Computed values

| Compound | Symmetry | Case | experiment | Method | Remark | Result |
|---|---|---|---|---|---|---|
| CuAlSn₂O₆ (copper aluminum tin oxide) | R3 | - | - | rigid-ion Morse (force field) | - | elastic constant C44 52.62 GPa; Poisson's ratio ν_H in the Hill approximation 0.318; polycrystalline P-wave velocity 6.114 km s⁻¹; polycrystalline shear wave velocity 3.160 km s⁻¹; θ_D^el 483.2 K |
| Y₂ScTiO₆ (yttrium scandium titanium oxide) | I4/m | - | - | r²SCAN | - | total density of states (TDOS) at E_F 0.413 states/eV per atom; degree of spin polarisation around E_F 86.41 %; largest single-site spin moment (m_max) 0.468 Bohr magnetons |
| In2GaP3 | Imm2 | - | - | GGA-PBEsol | - | minimum optical phonon frequency ω_min at the Γ point (imaginary modes negative) 67.26 1/cm |
| ReMoO6 | P4/mmm | +1% biaxial strain in the (001) plane | - | CHGNet 0.3.0 (machine-learned potential) | - | strain energy 4.187 meV/atom; mean in-plane normal stress in the tension-positive convention 4.535 GPa |
| cinnabar-type mercury(II) telluride | - | -2% (0001) biaxial strain | unstrained HgTe (F-43m): electron mass 0.031 m_e (conduction-band minimum at Gamma8) | GGA-PBE | - | electron effective mass 0.55 m_0 |
| BaCoSnSe₄ (barium cobalt tin selenide) | I4̄ | - | - | SevenNet-0 (machine-learned potential) | - | formation enthalpy -0.77 eV per atom |
| Pb₅S₄Se | Immm | - | - | MACE-MPA-0 (machine-learned potential) | - | formation enthalpy -0.55 eV per atom |
| Al₄B₄N₅P₃ | Pm | - | - | RPBE | - | density of states within about 0.4 eV of the Fermi energy 0.138 states/eV per atom |
| vanadium(IV) selenide | P3̄m1 | with the lattice vectors of SnSe₂ | - | GGA-PBE | - | density of states within about 0.2 eV of the Fermi energy 1.166 states/eV per atom; degree of spin polarisation around E_F 81.46 %; largest single-site spin moment (m_max) 1.844 Bohr magnetons |
| silver cobaltite | R3̄m | +4.5% [0001]/[112̄0] shear strain | - | GGA-PBE | - | minimum optical phonon frequency ω_min at the Γ point (imaginary modes negative) 81.77 1/cm |
| K₅RbS₆ (potassium rubidium sulfide) | Amm2 | -4.5% (100) biaxial strain | - | GGA-PBE | - | volume per atom 30.7 Å3/atom |
| nitrate of soda | R32 | +2.25% [11̄00]/[0001] shear strain | - | GW (G0W0 from PBE) | - | calculated bandgap 7.22 eV |
| indium(II) sulfide | P6₃/mmc | - | - | PBE+D3(BJ) | - | minimum optical phonon frequency ω_min at the Γ point (imaginary modes negative) 21.61 1/cm |
| B₄C₂V₅ | Cmmm | - | - | GGA-PBE | - | cell parameter a 2.884 Å; lattice constant b 21.01 Å; c lattice constant 3.078 Å |
| MoCd3 | Pm-3m | - | - | r²SCAN | - | density of states within about 0.2 eV of the Fermi energy 0.280 states/eV per atom; mean Fermi speed 3.776 10⁵ m/s; G_VRH 54.85 GPa; Young's modulus (Voigt–Reuss–Hill average) 142.1 GPa; elastic constant C11 166.3 GPa; elastic constant C12 90.70 GPa |
| GeNiRuSi | Pmn2₁ | - | - | SevenNet-l3i5 (machine-learned potential) | without LO-TO splitting | maximum zone-center phonon frequency (no LO-TO splitting) 381 1/cm |